compound  method  lattice constant a [Å]  lattice constant b [Å]  lattice constant c [Å]
cryolite-type trisodium hexafluoroferrate  r2SCAN meta-GGA  5.452  5.724  9.543